DFT results

At the PBEsol ΔSCF on r2SCAN+rVV10 geometries level, a Cl atom (bonded to Mo, and to Al of the surface; one of 2 alike) of intact adsorbed MoOCl4 on bare α-Al$_{2}$O$_{3}$ (0001) substrate (coverage 0.73 per nm²) (remark: not checked against measurements; partly dissociated, with a bond stretched by over 18%; a bond of the surface opens) shows a Cl 2p3/2 core-electron binding energy shift (ΔCEBE) relative to Cl bound to Mo in an isolated MoOCl$_{4}$ molecule of -1.39 eV. According to HSE06 ΔSCF on r2SCAN+rVV10 geometries, a Cl atom (bonded to P of the surface) of reacted Cl2 (split into Cl (on In) and Cl (on P)) on pristine InP(110) (coverage 0.68 per nm²) (remark: not checked against measurements; other products may be lower) has a chemical shift ΔE$_{b}$ of the chlorine 2p3/2 binding energy relative to chlorine bonded to chlorine in Cl$_{2}$ vapour of -3.62 eV. At the RPBE ΔSCF on r2SCAN+rVV10 geometries level, a Cl atom (in ClSi; bonded to Si; one of 2 alike) of reacted Si2Cl6 (split into 2 × ClSi (on Mo) and 4 × Cl (on Mo)) on bare Mo(110) (coverage 0.89 per nm²) (remark: not checked against measurements; other products may be lower) shows a ΔBE(Cl 2p3/2) vs. Cl bonded to Si in Si$_{2}$Cl$_{6}$(g) (adsorbate-free surface work function Φ added) of -2.88 eV. At the RPBE ΔSCF on r2SCAN+rVV10 geometries level, a Cl atom (in Cl2Ti; bonded to Ti, and to Ir of the surface) of the adsorbed product of the step TiCl3* → TiCl2* + Cl* (earlier: TiCl4 dissociates at its bond to Cl) on clean Ir(111) (coverage 0.98 per nm²) (remark: not checked against measurements; the product may have lower forms) shows a ΔBE(Cl 2p3/2) vs. Cl bonded to Ti in TiCl$_{4}$(g) (adsorbate-free surface work function Φ added) of -1.99 eV.